{"formula": "Hf2PS2Cl", "case": "sheet", "xc": "DFT (PBE)", "remark": "doubtful", "ionization potential [eV]": 5.30}
{"formula": "rock-salt RbCl", "sg": "Fm-3m", "case": "(001) surface, 6.7 Å film", "xc": "DFT-LDA", "ionization potential [eV]": 6.21}
{"formula": "GeSi4C", "sg": "P3m1, no. 156", "case": "(11-20) surface plane, 3.6 Å thick", "xc": "DFT (PBE)", "ionization potential [eV]": 4.95}
{"formula": "AlCuTe2", "sg": "I-42d, no. 122", "case": "(110) surface plane, 4.2 Å thick", "xc": "HSE06 hybrid DFT", "ionization potential [eV]": 5.98}
{"formula": "baddeleyite-type TaNO", "case": "(001) surface plane, 7.7 Å thick", "xc": "TPSS", "ionization potential [eV]": 6.83}
{"formula": "TaAlO4", "sg": "C2/m, no. 12", "case": "(110) surface plane, 7.2 Å thick", "xc": "DFT-LDA", "ionization potential [eV]": 7.55}
{"formula": "ReMoNbS6", "case": "nanosheet", "xc": "r2SCAN+D3(BJ)", "ionization potential [eV]": 5.83}
{"formula": "Bi2Sb4Se6Te3", "sg": "C2/m, no. 12", "case": "nanosheet, 2-layer", "xc": "PBE+D3", "ionization potential [eV]": 5.20}